DFT results

We ran r²SCAN on a substitutional Pt impurity at the In site in indium aluminum nitride InAl₇N₈ (Cm) (ordered alloy) and found that its nearest-neighbour distance d_NN of Pt (neighbour: N), charge -1 is 2.06 Å, its off-center distance of the Pt dopant, charge state -1 is 0.34 Å, its nearest-neighbour distance d_NN of Pt (neighbour: N), charge -2 is 2.06 Å, its off-center distance of the Pt dopant, charge state -2 is 0.52 Å, its nearest-neighbour distance d_NN of Pt (neighbour: N), charge -3 is 2.08 Å and its off-center distance of the Pt dopant, charge state -3 is 0.58 Å. When interstitial Pt diffusion in tantalum nitride TaN (P6̄m2) is calculated with r²SCAN, the Bader charge of Pt in the lowest-energy configuration is -1.01 e, the local magnetic moment on Pt in the most stable configuration is 0 Bohr magnetons, the relaxation volume Ω_rel of the lowest-energy state is 27.6 Å^3, the minimum Pt-N distance in the ground state is 2.04 Å and the minimum Pt-Ta distance in the ground state is 2.41 Å. When randomly placed Mg atoms on Al sites in RhAl (Pm-3m) (25.0 per 100 lattice sites, or 50% of the Al sites, atoms at rest, averaged over directions) is calculated with PBEsol + Kubo-Greenwood (remark: the extrapolation to zero broadening is over 20% unsure), the residual (zero-temperature) resistivity is 7.5 micro-ohm cm and the residual resistivity per unit defect concentration is 0.30 μΩ cm per % of sites. When solute Fe atoms in niobium nitride Nb₄N₃ (I4/mmm) (chemical potentials bounded by the elemental phases or spontaneous vacancy formation, competing compounds not considered) is calculated with r²SCAN (remark: not checked against measurements), the Q_int (equilibrium, Nb-rich, from the most stable site) is 4.65 eV and the Q_int (equilibrium, N-rich, from the most stable site) is 6.28 eV.